Simulation summary

We ran r2SCAN meta-GGA on HfTi5N5 [C2/m, monoclinic] and found that its plasma frequency is 3.62 eV, its rms Fermi velocity is 3.24 ×10⁵ m/s, its resistivity times mean free path is 14.3 ×10⁻¹⁶ Ω m², its lowest plasma frequency is 2.91 eV, its highest plasma frequency is 3.95 eV and its resistivity times mean free path along best axis is 12.7 ×10⁻¹⁶ Ω m². When HfCoGa2 [I4mm, tetragonal] is calculated with r2SCAN meta-GGA, the plasma frequency is 1.24 eV, the rms Fermi velocity is 1.52 ×10⁵ m/s, the resistivity times mean free path is 54.0 ×10⁻¹⁶ Ω m², the lowest plasma frequency is 0.92 eV, the highest plasma frequency is 1.37 eV and the resistivity times mean free path along best axis is 45.6 ×10⁻¹⁶ Ω m². We ran r2SCAN meta-GGA on Sc4Pt3 [R-3, rhombohedral] and found that its plasma frequency is 2.36 eV, its rms Fermi velocity is 2.44 ×10⁵ m/s, its resistivity times mean free path is 23.4 ×10⁻¹⁶ Ω m², its lowest plasma frequency is 2.25 eV, its highest plasma frequency is 2.42 eV and its resistivity times mean free path along best axis is 22.4 ×10⁻¹⁶ Ω m². When Y4Ga6Al7 [Im-3m, cubic] is calculated with r2SCAN meta-GGA, the plasma frequency is 4.24 eV, the rms Fermi velocity is 6.17 ×10⁵ m/s and the resistivity times mean free path is 18.8 ×10⁻¹⁶ Ω m². When Sr2LaAu3 [Cmmm, orthorhombic] is calculated with r2SCAN meta-GGA, the plasma frequency is 4.02 eV, the rms Fermi velocity is 4.89 ×10⁵ m/s, the resistivity times mean free path is 16.2 ×10⁻¹⁶ Ω m², the lowest plasma frequency is 3.44 eV, the highest plasma frequency is 4.30 eV and the resistivity times mean free path along best axis is 14.2 ×10⁻¹⁶ Ω m². We ran r2SCAN meta-GGA on Mo4ZnGeC2 [P-6m2, hexagonal] and found that its plasma frequency is 4.51 eV, its rms Fermi velocity is 4.76 ×10⁵ m/s, its resistivity times mean free path is 11.9 ×10⁻¹⁶ Ω m², its lowest plasma frequency is 1.80 eV, its highest plasma frequency is 5.37 eV and its resistivity times mean free path along best axis is 8.43 ×10⁻¹⁶ Ω m². We ran r2SCAN meta-GGA on Mn5Si [C2/m, monoclinic] and found that its plasma frequency is 3.64 eV, its rms Fermi velocity is 3.50 ×10⁵ m/s, its resistivity times mean free path is 14.1 ×10⁻¹⁶ Ω m², its lowest plasma frequency is 2.84 eV, its highest plasma frequency is 4.46 eV and its resistivity times mean free path along best axis is 10.6 ×10⁻¹⁶ Ω m². When La2Ir4CuP3 [P-4m2, tetragonal] is calculated with r2SCAN meta-GGA, the plasma frequency is 3.01 eV, the rms Fermi velocity is 4.41 ×10⁵ m/s, the resistivity times mean free path is 24.7 ×10⁻¹⁶ Ω m², the lowest plasma frequency is 1.91 eV, the highest plasma frequency is 3.44 eV and the resistivity times mean free path along best axis is 19.0 ×10⁻¹⁶ Ω m². We ran r2SCAN meta-GGA on MgRu3Si2 [P4/mmm, tetragonal] and found that its plasma frequency is 6.25 eV, its rms Fermi velocity is 5.34 ×10⁵ m/s, its resistivity times mean free path is 8.48 ×10⁻¹⁶ Ω m², its lowest plasma frequency is 4.44 eV, its highest plasma frequency is 6.97 eV and its resistivity times mean free path along best axis is 6.94 ×10⁻¹⁶ Ω m². We ran r2SCAN meta-GGA on Cu4AuGe [Imma, orthorhombic] and found that its plasma frequency is 6.53 eV, its rms Fermi velocity is 8.35 ×10⁵ m/s, its resistivity times mean free path is 10.1 ×10⁻¹⁶ Ω m², its lowest plasma frequency is 6.23 eV, its highest plasma frequency is 6.72 eV and its resistivity times mean free path along best axis is 9.53 ×10⁻¹⁶ Ω m². We ran r2SCAN meta-GGA on La3Pt [Pnma, orthorhombic] and found that its plasma frequency is 2.05 eV, its rms Fermi velocity is 2.53 ×10⁵ m/s, its resistivity times mean free path is 31.6 ×10⁻¹⁶ Ω m², its lowest plasma frequency is 2.01 eV, its highest plasma frequency is 2.08 eV and its resistivity times mean free path along best axis is 30.1 ×10⁻¹⁶ Ω m². We ran r2SCAN meta-GGA on Mn2Rh9Zn [P4/mmm] and found that its plasma frequency is 4.02 eV, its rms Fermi velocity is 2.86 ×10⁵ m/s, its resistivity times mean free path is 9.71 ×10⁻¹⁶ Ω m², its lowest plasma frequency is 3.93 eV, its highest plasma frequency is 4.07 eV and its resistivity times mean free path along best axis is 9.43 ×10⁻¹⁶ Ω m². We ran r2SCAN meta-GGA on In12Sn6Bi [R-3m, rhombohedral] and found that its plasma frequency is 4.30 eV, its rms Fermi velocity is 7.04 ×10⁵ m/s, its resistivity times mean free path is 20.3 ×10⁻¹⁶ Ω m², its lowest plasma frequency is 4.19 eV, its highest plasma frequency is 4.51 eV and its resistivity times mean free path along best axis is 19.2 ×10⁻¹⁶ Ω m². We ran r2SCAN meta-GGA on Sc8IrPd2 [C2/m] and found that its plasma frequency is 1.70 eV, its rms Fermi velocity is 1.64 ×10⁵ m/s, its resistivity times mean free path is 31.0 ×10⁻¹⁶ Ω m², its lowest plasma frequency is 1.31 eV, its highest plasma frequency is 2.02 eV and its resistivity times mean free path along best axis is 23.2 ×10⁻¹⁶ Ω m². We ran r2SCAN meta-GGA on Tl8Pb [I4/mmm, tetragonal] and found that its plasma frequency is 6.89 eV, its rms Fermi velocity is 11.0 ×10⁵ m/s, its resistivity times mean free path is 12.1 ×10⁻¹⁶ Ω m², its lowest plasma frequency is 6.83 eV, its highest plasma frequency is 7.00 eV and its resistivity times mean free path along best axis is 11.1 ×10⁻¹⁶ Ω m². We ran r2SCAN meta-GGA on Sr2LaZn6 [P6/mmm, hexagonal] and found that its plasma frequency is 4.27 eV, its rms Fermi velocity is 4.70 ×10⁵ m/s, its resistivity times mean free path is 14.3 ×10⁻¹⁶ Ω m², its lowest plasma frequency is 3.97 eV, its highest plasma frequency is 4.82 eV and its resistivity times mean free path along best axis is 11.2 ×10⁻¹⁶ Ω m². We ran r2SCAN meta-GGA on Fe4CoAl [P4/mmm, tetragonal] and found that its plasma frequency is 5.28 eV, its rms Fermi velocity is 4.52 ×10⁵ m/s, its resistivity times mean free path is 11.1 ×10⁻¹⁶ Ω m², its lowest plasma frequency is 5.26 eV, its highest plasma frequency is 5.31 eV and its resistivity times mean free path along best axis is 10.8 ×10⁻¹⁶ Ω m². When Sr3Zn2In [P4/mmm, tetragonal] is calculated with r2SCAN meta-GGA, the plasma frequency is 4.65 eV, the rms Fermi velocity is 6.54 ×10⁵ m/s, the resistivity times mean free path is 16.3 ×10⁻¹⁶ Ω m², the lowest plasma frequency is 4.14 eV, the highest plasma frequency is 4.89 eV and the resistivity times mean free path along best axis is 14.2 ×10⁻¹⁶ Ω m². We ran r2SCAN meta-GGA on Zr2AuIn [P4/mmm] and found that its plasma frequency is 4.62 eV, its rms Fermi velocity is 4.81 ×10⁵ m/s, its resistivity times mean free path is 12.1 ×10⁻¹⁶ Ω m², its lowest plasma frequency is 3.63 eV, its highest plasma frequency is 5.05 eV and its resistivity times mean free path along best axis is 9.83 ×10⁻¹⁶ Ω m². When Pt2CuZn [Fm-3m, cubic] is calculated with r2SCAN meta-GGA, the plasma frequency is 5.97 eV, the rms Fermi velocity is 10.9 ×10⁵ m/s and the resistivity times mean free path is 15.0 ×10⁻¹⁶ Ω m². We ran r2SCAN meta-GGA on Ti5Nb5As6 [Amm2, orthorhombic] and found that its plasma frequency is 1.66 eV, its rms Fermi velocity is 1.66 ×10⁵ m/s, its resistivity times mean free path is 32.3 ×10⁻¹⁶ Ω m², its lowest plasma frequency is 1.57 eV, its highest plasma frequency is 1.74 eV and its resistivity times mean free path along best axis is 30.1 ×10⁻¹⁶ Ω m². When Cu2IrS4 [Imma, orthorhombic] is calculated with r2SCAN meta-GGA, the plasma frequency is 2.10 eV, the rms Fermi velocity is 2.13 ×10⁵ m/s, the resistivity times mean free path is 26.8 ×10⁻¹⁶ Ω m², the lowest plasma frequency is 1.76 eV, the highest plasma frequency is 2.61 eV and the resistivity times mean free path along best axis is 18.5 ×10⁻¹⁶ Ω m². We ran r2SCAN meta-GGA on Au5InSb2 [P21/m] and found that its plasma frequency is 4.31 eV, its rms Fermi velocity is 7.26 ×10⁵ m/s, its resistivity times mean free path is 20.6 ×10⁻¹⁶ Ω m², its lowest plasma frequency is 4.04 eV, its highest plasma frequency is 4.80 eV and its resistivity times mean free path along best axis is 16.9 ×10⁻¹⁶ Ω m². When Ba5Bi2Sb [Pbam, orthorhombic] is calculated with r²SCAN+rVV10, the plasma frequency is 0.74 eV, the rms Fermi velocity is 3.23 ×10⁵ m/s, the resistivity times mean free path is 304 ×10⁻¹⁶ Ω m², the lowest plasma frequency is 0.45 eV, the highest plasma frequency is 0.95 eV and the resistivity times mean free path along best axis is 210 ×10⁻¹⁶ Ω m².